Compound  Symmetry  Case  Method  Remark  Result  lab value
orthorhombic Nb1 O4 V1  Cmmm  -  PBEsol+U  -  magnetic moment 0.3 μB/atom  -
In2SeS  P21/m  sheet, 2 layers  PBEsol+D3  -  electron affinity 4.1 eV  -
MgHgZnS3  P3m1  -  DFT (PBE)  -  volume 24 Å³/atom  -
VW2NbS8  Pmm2  As substituting for S (next to 2 Nb and 1 W), 6.25% As  PBE+D3(BJ)  doubtful  net spin moment of the cell 0.001 μB; largest spin moment on one atom 0.000 μB  -
cubic TaC(1 1 0)  -  14.1 Å film  r2SCAN+D3(BJ)  -  density of states within about 0.2 eV of the Fermi level 0.354 states/eV per atom  -
orthorhombic Co1 Fe1(0 1 0)  Cmmm  16.2 Å film  DFT (PBE)  -  magnetic moment 2.2 μB/atom  -
trigonal Al1 Ga5 P6  P3m1  -  PBE+D3(BJ)  -  calculated widest gap near the Fermi level 1.408 eV; calculated gap between filled and empty levels 1.408 eV  -
triclinic Bi2 Mn1 Se4  P1̄  neutral selenium monovacancy (V_Se) (site 3 of 4), 28-atom cell, from the pure elements  DFT (PBE)  not the ground state; doubtful: it includes the strain energy of another functional's geometry  formation energy 1.7 eV  -
orthorhombic Ge2 Pt1(0 0 1)  Pnnm  4.4 Å film  DFT (PBEsol)  -  work function 4.8 eV  -
monoclinic Hf1 O4 Zr1(1 0 0)  P2₁  10.1 Å film  SevenNet-l3i5 (machine-learned potential)  -  surface energy 1.6 J/m2  -
orthorhombic Ba1 Cs1 I3(1 0 0)  Pnma  9.1 Å film  DFT (r2SCAN)  -  surface energy 0.1 J/m2  -
CaGe  -  (001) film, about 8 Å thick, with Gd for the outermost Ca  DFT (PBE)  doubtful  density of states within about 0.2 eV of the Fermi level 0.473 states/eV per atom; spin polarisation near the Fermi level 56.40 %  -
tetragonal C2 N3 Ti5  I4/mmm  -  GFN1-xTB (tight binding)  -  elastic constant C44 124.8 GPa  -
monoclinic Ge2 Nb1 Si2 Ti3  Pm  gallium-on-silicon substitution (Ga_Si) (site 1 of 2), 1 in 8  DFT (PBE)  -  substitution energy 0.3 eV  -
rhombohedral Br1 Cl1 Cs2  R3̄m  sulfur-on-bromine substitution (S_Br), 1 in 7  DFT (PBE)  doubtful  largest spin moment on one atom 0.847 μB  -
In3P2As  P3m1  (11-20) surface, 4.2 Å film  PBE+D3  -  ionization potential 5.2 eV  -
orthorhombic Pd1 Pt1 Si2  Pmc2₁  arsenic-on-silicon substitution (As_Si) (next to 4 Pd, 2 Pt and 2 Si), under +2.4% of biaxial strain in the (010) plane (on the ordered crystal's own axes), 12.5% As  DFT (PBEsol)  -  lattice constant a 3.616 Å; lattice constant b 5.929 Å; lattice constant c 5.680 Å; mean distance from the doped site to its 8 nearest neighbours 2.683 Å; change in volume per atom 1.097 %  -
LaNbO4  I41/a  (001) surface, 8.6 Å film  PET-OMAD-S+D3(BJ) (machine-learned potential)  -  surface energy 0.7 J/m2  -
alpha-cristobalite SiO₂(0 0 1)  P4₁2₁2  7.0 Å film  DFT (PBEsol)  -  surface energy 2.1 J/m2  SiO2 (amorphous): mean surface energy = 0.26 J/m² (296 K, total surface energy (enthalpy), heat of solution)
trigonal Ge2 Si1(112̄0)  P3m1  4.0 Å film, hydrogen-capped  HSE06@PBE  -  electron affinity 2.6 eV  -
Zr5Al2C3  C2/m  Hf substituting for Zr (site 3 of 3), 1 in 15  DFT (r2SCAN)  -  substitution energy 0.0 eV  -
hexagonal Co1 In9 K1 Ni1  P6̄m2  -  DFT (PBEsol)  -  density 7.150 g/cm³; mean distance to the nearest neighbour 2.769 Å; lattice constant a 8.650 Å; lattice constant c 4.266 Å; mean distance from Co to its 9 nearest neighbours 2.709 Å; mean distance from Ni to its 9 nearest neighbours 2.731 Å  -
hexagonal Ge1 Si1 Ti2  P6̄m2  -  DFT (PBE)  doubtful: the average over energy may be far from the value at the Fermi level itself, and can even change the other way  density of states within about 0.4 eV of the Fermi level 0.570 states/eV per atom  -
tetragonal GeS2  I-42d  (110) surface, 9.8 Å film  hybrid DFT (HSE06)  -  electron affinity 4.3 eV  -